DFT results

amorphous InGaZnO4, O atom (bonded to 2 In and 2 Zn; 3.19 Å from the defect) at an O vacancy (charge +2; the missing O was bonded to 1 In and 2 Ga; nearest metals Ga at 1.9 Å, Ga at 2.2 Å, In at 2.3 Å, Zn at 2.8 Å and Zn at 2.9 Å) by HSE06 on r2SCAN geometries (remark: such values missed their lab check; a learned potential made the glass) -> nuclear quadrupole coupling constant C_Q of ¹⁷O 2.50 MHz
amorphous multicomponent oxide with In, Ga and Zn cations in a mole ratio of 4:2:3, O atom (bonded to 2 Ga and 1 Zn; 3.20 Å from the defect) at interstitial H (charge +1; as a hydroxyl; nearest metals Zn at 2.4 Å, In at 2.5 Å, Zn at 2.6 Å, In at 2.7 Å and Ga at 3.0 Å) by r2SCAN (remark: such values missed their lab check; a learned potential made the glass) -> nuclear quadrupole coupling constant C_Q of ¹⁷O 5.87 MHz, η (EFG) 0.43
amorphous Ga2O3, O atom (bonded to 3 Ga; 2.89 Å from the defect) at an O vacancy (charge 0; the missing O was bonded to 3 Ga; nearest metals Ga at 1.4 Å, Ga at 1.6 Å, Ga at 2.1 Å, Ga at 3.0 Å and Ga at 3.4 Å) by r2SCAN (remark: such values missed their lab check; a learned potential made the glass) -> nuclear quadrupole coupling constant C_Q of ¹⁷O 4.96 MHz, η (EFG) 0.53
amorphous InGaO_x (In/Ga = 1/1), O atom (bonded to 2 In and 1 Ga; 3.15 Å from the defect) at an O vacancy (charge +2; the missing O was bonded to 2 In and 1 Ga; nearest metals In at 2.1 Å, In at 2.4 Å, Ga at 2.6 Å, Ga at 3.6 Å and In at 3.7 Å) by r2SCAN (remark: such values missed their lab check; a learned potential made the glass; includes a lasting rearrangement of the glass) -> nuclear quadrupole coupling constant C_Q of ¹⁷O 5.37 MHz, η (EFG) 0.39
amorphous multicomponent oxide with In, Ga and Zn cations in a mole ratio of 1:3:6, O atom (bonded to 1 Ga and 2 Zn; 3.82 Å from the defect) at an O vacancy (charge 0; the missing O was bonded to 1 Ga and 2 Zn; nearest metals Ga at 1.5 Å, Zn at 1.6 Å, Zn at 2.6 Å, Ga at 2.9 Å and Zn at 3.7 Å) by LAK on r2SCAN geometries (remark: such values missed their lab check; a learned potential made the glass; includes a lasting rearrangement of the glass) -> nuclear quadrupole coupling constant C_Q of ¹⁷O 4.37 MHz
amorphous multicomponent oxide with In, Ga and Zn cations in a mole ratio of 2:2:1, O atom (bonded to 1 In and 2 Ga at 1.80 to 2.10 Å), melt-quench model no. 1, without defects by LAK on r2SCAN geometries (remark: such values missed their lab check; a learned potential made the glass) -> nuclear quadrupole coupling constant C_Q of ¹⁷O 4.77 MHz
amorphous multicomponent oxide with In, Ga and Zn cations in a mole ratio of 5:1:6, O atom (bonded to 3 In and 1 Ga; to 2 In and 1 Ga without the defect; 2.97 Å from the defect) at an O vacancy holding two H (charge +2; as one H on metal and a hydroxyl; the missing O was bonded to 1 In, 1 Ga and 1 Zn; nearest metals Zn at 1.7 Å, Ga at 2.0 Å, In at 2.8 Å, Zn at 3.3 Å and Zn at 3.3 Å) by r2SCAN (remark: such values missed their lab check; a learned potential made the glass) -> nuclear quadrupole coupling constant C_Q of ¹⁷O -4.17 MHz, η (EFG) 0.67
amorphous InZnO_x (In/Zn = 2/1), O atom (bonded to 4 In; 2.48 Å from the defect) at an O vacancy holding one H (charge -1; as H on metal; the missing O was bonded to 3 In; nearest metals In at 2.0 Å, In at 2.0 Å, In at 2.2 Å, In at 3.3 Å and In at 3.8 Å) by HSE06 on r2SCAN geometries (remark: such values missed their lab check; a learned potential made the glass; the structure isn't a minimum in HSE06; it may ionize in a larger cell; metals trap two of the electrons, and in HSE06 such forms are almost never as stable as charge +1; includes a lasting rearrangement of the glass) -> nuclear quadrupole coupling constant C_Q of ¹⁷O 5.07 MHz
amorphous multicomponent oxide with In, Ga and Zn cations in a mole ratio of 2:1:1, O atom (of a hydroxyl; neighbours Zn at 2.06 Å (which has 4 O), In at 2.23 Å (5 O), In at 2.42 Å (6 O); H at 0.978 Å; 0.98 Å from the defect) at interstitial H (charge +1; as a hydroxyl; nearest metals Zn at 2.5 Å, In at 2.7 Å, In at 2.8 Å, In at 3.2 Å and In at 3.2 Å) by LAK on r2SCAN geometries (remark: such values missed their lab check; a learned potential made the glass) -> nuclear quadrupole coupling constant C_Q of ¹⁷O -5.91 MHz, η (EFG) 0.13
amorphous In-Ga oxide (In:Ga = 1:5), O atom (neighbours Ga at 1.82 Å (which has 4 O), Ga at 1.88 Å (4 O), Ga at 2.04 Å (4 O); 2.3 Å from the defect) at an O vacancy (charge 0; the missing O was bonded to 3 Ga; nearest metals Ga at 1.5 Å, Ga at 1.6 Å, Ga at 2.2 Å, Ga at 3.5 Å and Ga at 3.9 Å) by r2SCAN (remark: such values missed their lab check; a learned potential made the glass; the sign means little, as η is near 1) -> nuclear quadrupole coupling constant C_Q of ¹⁷O -5.08 MHz, η (EFG) 0.98
amorphous multicomponent oxide with In, Ga and Zn cations in a mole ratio of 1:1:2, O atom (bonded to 2 In and 2 Zn; 2.87 Å from the defect) at an O vacancy holding one H (charge +1; as H on metal; the missing O was bonded to 1 In, 1 Ga and 2 Zn; nearest metals Zn at 1.9 Å, Ga at 1.9 Å, In at 2.2 Å, Zn at 2.4 Å and In at 3.4 Å) by HSE06 on r2SCAN geometries (remark: such values missed their lab check; a learned potential made the glass) -> nuclear quadrupole coupling constant C_Q of ¹⁷O -2.82 MHz
amorphous InGaO_x (In/Ga = 1/2), O atom (bonded to 1 In and 2 Ga; 2.83 Å from the defect) at an O vacancy holding two H (charge 0; as two H on metals; the missing O was bonded to 1 In and 2 Ga; nearest metals Ga at 1.9 Å, In at 2.4 Å, In at 3.1 Å, Ga at 3.3 Å and Ga at 3.4 Å) by HSE06 on r2SCAN geometries (remark: such values missed their lab check; a learned potential made the glass; includes a lasting rearrangement of the glass) -> nuclear quadrupole coupling constant C_Q of ¹⁷O 6.31 MHz